| compound | symmetry | system | theory | remark | result |
|---|---|---|---|---|---|
| N dangling bond (backed by two Si) near the interface of SiO2 on Si3N4 (model 2) | - | 1.2 Å deep in a-Si$_{3}$N$_{4}$, measured from interface 2 | HISS | one site in one model; the same calculation in HSE06 missed its lab check | trap energy E$_{T}$ − E$_{V}$ for the 0/-1 transition, with respect to the a-Si$_{3}$N$_{4}$ valence band 2.13 eV |
| β-Si$_{3}$N$_{4}$ (0001) with surface densities of 6.0 nm⁻² for NH$_{2}$ and 6.0 nm⁻² for NH | - | surface N atom (bonded to H and Si, and to Si of the adsorbate; donating an H bond to N; level with the adsorbate-free surface's top heavy atom) beside the adsorbed product of the step N-H* + SiH2I2 → N-SiH2I* + HI, adsorption density 0.67 nm⁻² | r2SCAN ΔSCF on r2SCAN+rVV10 geometries | its lab check passed, but had no case like this; the product may have lower forms | N 1s BE (vs. E$_{vac}$ of the adsorbate-free surface, one-point calibration to experiment) 401.55 eV; N 1s chemical shift referenced to the substrate's own N 1s line 1.13 eV; initial-state contribution to the N 1s core-level shift relative to the substrate peak 0.78 eV; N 1s core-level shift from the substrate line (final-state part only) 0.35 eV |
| polar orthorhombic (Pca21) ZrO2 with Lu on 6.25% of the cation sites and compensating vacancies on 1.56% of the O sites | - | stress-free, one quasi-random Zr30Lu2O63 cell, single domain, axis 1 the long one and 3 along the polarization as counted from fluorite | PBEsol | not checked against measurements | C44 76 GPa; C55 75 GPa; C66 108 GPa |
| the gas-phase dissociative electron attachment e⁻ + BH3(AsH3) → BH2(AsH3) + H⁻ | - | - | CCSD(T)//ωB97X-D3(BJ) | not checked against measurements | thermochemical reaction threshold ΔE(0 K) 3.32 eV |
| amorphous SiO$_{2}$ with 4.1 OH/nm² | - | reaction O-H* + GeCl4 → O-GeCl3* + HCl, lateral cell area: 1.45 nm² | ωB97M-V//r2SCAN+rVV10 | r2SCAN+rVV10 missed its lab check on barriers; a higher saddle may lie on the way; one patch of a glass that a learned potential made; the adsorbed and transition states count from slightly different forms of the surface; the slab has a lower form | E$_{TS}$ − E$_{IS}$, with the adsorbed state as initial state (IS) 1.14 eV |
| bare TiN(100) | - | reaction [C6H6N]* + Mo(C6H6)2 → [C6H6N]Mo(C6H6)* + C6H6 at a full inhibitor layer of aniline (bound by aniline → C6H6N* + ½ H2; 4.5 per nm²), less one molecule per cell,, 1.78 nm² cell | r2SCAN+rVV10 | an unconfirmed saddle; other bonds change too | Bader atomic charge of the N atom taking part in the reaction, at the transition state -1.24 e; Bader atomic charge of the Mo atom taking part in the reaction, at the transition state 1.33 e |
| reaction Mo((CH3)3CN)2(N(CH3)2)2* → Mo(CH3C(CH2)(CH3)N)((CH3)3CN)(N(CH3)2)2* + H* on Mo(110) precovered with 4.6 O per nm² | - | simulation cell of 1.75 nm² in the surface plane | rev-vdW-DF2 | this method missed its lab check on clean surfaces' barriers | activation energy from the adsorbed reactant 1.10 eV; TS energy vs. gas-phase reactant -2.99 eV; change in transition-state energy from the clean surface, with both energies relative to the gas 0.93 eV |
| cubic gallium phosphide | - | interstitial lithium atom, lowest-energy structure on the migration pathway | r2SCAN | not checked against measurements | one third of the trace of the isotropic elastic dipole tensor, Tr(P)/3, in the +1 charge state with the Fermi energy at the valence-band edge (positive if the defect expands the lattice) 4.8 eV |
| In-Ga-Zn oxide (amorphous, 2:1:1 metal atomic ratio) | - | Ga atom (bonded to 4 O at 1.82 to 1.86 Å), no defects, quench #5 | r2SCAN with semicore states | such values missed their lab check; a learned potential made the glass | ⁷¹Ga NMR quadrupolar coupling parameter C_Q 20.4 MHz |
| α-tantalum hemicarbide | #164 | crystal structure from r2SCAN | r2SCAN+SOC + Boltzmann transport with a constant mean free path | not checked against measurements | orbital magnetoresistance with the field perpendicular to the current (three-axis average, field × mean free path = 100 T nm) 1.8 %; orbital magnetoresistance with the field perpendicular to the current (three-axis average, field × mean free path = 1000 T nm) 91 %; orbital contribution to the longitudinal magnetoresistance at Bλ = 100 T nm, averaged over x, y and z 1.2 %; orbital contribution to the longitudinal magnetoresistance at Bλ = 1000 T nm, averaged over x, y and z 46 % |
| IGZO | #10 | magnesium–hydrogen defect pair ($\mathrm{Mg_{Zn}}$–$\mathrm{H_{i}}$), Ga and Zn ordered in rows, charge +1, C1 symmetry, local vibrational mode: the 2nd highest of 3, a bend or wag of H across its bond to O | r2SCAN | - | Δω$_{harm}$ (¹⁶O → ¹⁸O at an O site 0.97 Å from the defect H) -2.8 cm⁻¹ |
| 2×1-reconstructed Si(001), otherwise H-terminated | - | reaction Si2H6(g) → SiH3* + SiH3* (dissociative adsorption; SiH3 goes to the As atom and SiH3 to the Si atom) at the two atoms of one dimer (bare Si and bare As), 2.36 nm² slab cell | transition-state theory on HSE06-D3(BJ)//r2SCAN+rVV10 with a ωB97M-V cluster correction | r2SCAN+rVV10 missed its lab check on barriers | log10 of the rate coefficient in s⁻¹ for crossing the barrier out of the adsorbed state at 800 °C 9.8; log10 of the rate coefficient in s⁻¹ for crossing the barrier out of the adsorbed state at 1000 °C 10.3 |